{"compound": "BiF₃(101) grown on Ge(111)", "method": "r2SCAN+rVV10", "work of separation [J/m²]": 0.839, "shortest distance across [Å]": 1.90, "interface dipole [eV]": -0.303}
{"compound": "Ti₅Se₄(110) grown on fcc Co(100)", "method": "r2SCAN+rVV10", "work of separation [J/m²]": 1.77, "shortest distance across [Å]": 2.39, "contact potential [eV]": -0.821}
{"compound": "AlGa₃N₄(010) [wurtzite (11-20)] grown on ZnO(112̄0)", "method": "r2SCAN+rVV10", "work of separation [J/m²]": 3.58, "shortest distance across [Å]": 1.83, "interface dipole [eV]": 0.132}
{"compound": "ScPd₃(111) grown on Ru(0001), coincidence cell 2", "method": "r2SCAN+rVV10", "work of separation [J/m²]": 4.00, "shortest distance across [Å]": 2.54, "contact potential [eV]": -0.628}
{"compound": "HfSe₂(0001) grown on Ag₂SiS₃(101̄)", "method": "r2SCAN+rVV10", "work of separation [J/m²]": 0.221, "shortest distance across [Å]": 2.75, "interface dipole [eV]": -0.341}
{"compound": "P63/mmc Re(0001) on P3121 AlAsO4(0001)", "method": "r2SCAN+rVV10", "remark": "this method failed a lab check: work of separation", "work of separation [J/m²]": 1.72}
{"compound": "tetragonal MoO₂(100) grown on ZrAl₃(001)", "method": "r2SCAN+rVV10", "work of separation [J/m²]": 2.37, "shortest distance across [Å]": 1.76, "contact potential [eV]": 1.96}
{"compound": "Pbcn AlTaO4(010) on P42/mnm TiO2(100)", "method": "r2SCAN+rVV10", "work of separation [J/m²]": 0.920, "shortest distance across [Å]": 1.83, "interface dipole [eV]": -0.341}